Simulation summary

1. HCl* → Cl* + H* on N-precovered Mo(110) (8.0 N/nm²), 1.12 nm² surface supercell: r²SCAN+rVV10//rev-vdW-DF2 (remark: not checked against measurements; an adsorbed state may be short-lived) reaction energy with each species adsorbed separately -1.29 eV
2. BH3* + F* → BH2* + HF* on W(110): rev-vdW-DF2 (remark: not checked against measurements) reaction energy with each species adsorbed separately 1.39 eV